Simulation summary

crystal	symmetry	case	method	remark	isotropic hyperfine coupling constant of ¹⁸¹Ta [MHz]
monoclinic ZrO2	P21/c	Y atom occupying a Zr lattice site neighboring a Ta atom occupying a Zr lattice site, charge -1, spin 1/2, about C1 symmetry, nucleus: Ta with 7 O at 2.01 to 2.24 Å, part of the defect and with the most spin	DD-PBE0 on HSE06 geometries	transition-metal guests' couplings missed their lab check; much of the isotropic part may be the PAW potential's error; the PAW potential made test molecules' isotropic parts too large; the orbital term is left out, and may be large; the isotropic part lacks core polarization	-497